## (001)-oriented polar orthorhombic Hf0.5Zr0.5O2 (space group Pca2_1) between short-circuited titanium-terminated TiN(111) electrodes, 8 cation planes thick, ordered alloy, rock-salt TiN strained to fit the film, abrupt single-domain model, polarization counted from cubic fluorite, with Hf in place of all the outermost cations at its top interface, polarized toward the top interface, planes counted from the interface that the polarization points away from
r2SCAN+rVV10 results
remark: not checked against measurements
density of states at the Fermi level in cation plane 7: 0.017 per eV per cation
density of states at the Fermi level in cation plane 8: 0.25 per eV per cation